Computed values

MS1 run on AgMo6Ni [Pm-3] (remark: doubtful) finished: density of states within about 0.2 eV of the Fermi level = 0.886 states/eV per atom
rVV10 run on GaSSb3Te5 [R3m] finished: density of states within about 0.2 eV of the Fermi level = 0.163 states/eV per atom
TPSS run on Sc3Zr [Pmm2] finished: density of states within about 0.2 eV of the Fermi level = 1.740 states/eV per atom, mean Fermi velocity = 1.784 10⁵ m/s
MGGAC run on Fe2W [Fd-3m] finished: density of states within about 0.2 eV of the Fermi level = 0.803 states/eV per atom, spin polarisation near the Fermi level = 25.81 %, largest spin moment on one atom = 2.692 μB
r2SCAN+rVV10 run on Cu5InTe [P4/mmm] finished: density of states within about 0.2 eV of the Fermi level = 0.255 states/eV per atom
LDA+SOC run on Hg3S4Sb [P-43m] finished: density of states within about 0.2 eV of the Fermi level = 0.590 states/eV per atom
r2SCAN+SOC run on CuHf [Pmma], using the HfPd cell parameters finished: density of states within about 0.2 eV of the Fermi level = 1.262 states/eV per atom, mean Fermi velocity = 2.272 10⁵ m/s
rev-vdW-DF2 run on Nb2ZnZr2 [I4/mmm] finished: density of states within about 0.2 eV of the Fermi level = 1.020 states/eV per atom
vdW-DF run on SeTa2 [P4/nmm] finished: density of states within about 0.2 eV of the Fermi level = 0.712 states/eV per atom
HSE06 run on IrSn2 [Fm-3m] finished: density of states within about 0.2 eV of the Fermi level = 0.362 states/eV per atom, mean Fermi velocity = 8.620 10⁵ m/s
r2SCAN run on Mo2PtTa [P4_2/mmc] finished: density of states within about 0.2 eV of the Fermi level = 1.035 states/eV per atom
r2SCAN+rVV10 run on NiSiTi [P-62m] finished: density of states within about 0.2 eV of the Fermi level = 0.577 states/eV per atom
r2SCAN run on AlCuZr2 [I4/mmm] finished: density of states within about 0.2 eV of the Fermi level = 0.639 states/eV per atom, mean Fermi velocity = 3.615 10⁵ m/s, Drude plasma energy (mean over directions) = 3.663 eV, Drude plasma energy (in the basal plane) = 3.619 eV, Drude plasma energy (along c) = 3.750 eV, resistivity times mean free path, ρλ (mean over directions) = 16.23 10⁻¹⁶ Ω m²
r2SCAN+SOC run on CN3Nb4 [Amm2] finished: density of states within about 0.2 eV of the Fermi level = 0.395 states/eV per atom
SCAN+rVV10 run on AlC2Mo4Sn [P-6m2] finished: density of states within about 0.2 eV of the Fermi level = 0.658 states/eV per atom
PBEsol run on B19 MoPt finished: density of states within about 0.2 eV of the Fermi level = 0.721 states/eV per atom, mean Fermi velocity = 3.758 10⁵ m/s, Drude plasma energy (mean over directions) = 5.120 eV, resistivity times mean free path, ρλ (mean over directions) = 9.052 10⁻¹⁶ Ω m²